Simulation summary

Al on In's site in ZnInGaO4 (R3m) (ordered model, neutral, averaged over directions) was studied in r2SCAN + T-matrix and Boltzmann transport (remark: this method missed its lab check; the real, disordered material conducts heat much less well), where its number density of defects degrading the 300 K lattice thermal conductivity by 10% equals 1.4e+20 per cm³. N on C's site in 4H-SiC (P63mc) (4H polytype, hexagonal (h) C site, charge +1, no free-carrier scattering, averaged over directions) was studied in HSE06 (partly with r2SCAN force constants) + T-matrix and Boltzmann transport (remark: the same calculation in r2SCAN missed its lab check on dopants that give free carriers; the defect's scattering is probably a little low), where its number density of defects degrading the 300 K lattice thermal conductivity by 10% equals 3.5e+20 per cm³. S at the As position in AlAs (q = +1, without phonon-carrier scattering) was studied in r2SCAN + T-matrix and Boltzmann transport (remark: this method missed its lab check on dopants that give free carriers; the defect's scattering is probably a little low), where its number density of defects degrading the 300 K lattice thermal conductivity by 10% equals 1.1e+19 per cm³ and its number density of defects degrading the 300 K lattice thermal conductivity by 50% equals 2e+20 per cm³. A substitutional vanadium atom in Ge (q = -1, 2S = 2, no scattering by free electrons or holes) was studied in PBEsol (partly with r2SCAN force constants) + T-matrix and Boltzmann transport (remark: the same calculation in r2SCAN missed its lab check on dopants that give free carriers; leaves out scattering by the defect's spin or reorientation; from a small supercell, whose images affect the defect strongly; the host's gap nearly or wholly closes in this functional), where its number density of defects degrading the 300 K lattice thermal conductivity by 10% equals 8.5e+18 per cm³ and its number density of defects degrading the 300 K lattice thermal conductivity by 50% equals 1.9e+20 per cm³.